Crystal	Symmetry	Method	Remark	Formation energy from the elements [eV per atom]
rhombohedral NaBa$_{2}$CsCl$_{6}$	No. 146	LDA	doubtful: it includes the strain energy of another functional's geometry	-2.4